Simulation summary

Crystal	Space group	Theory	Magnetic moment [μB/atom]
Hg$_{2}$TiV$_{2}$S$_{6}$	C2/m	r2SCAN+rVV10	0.23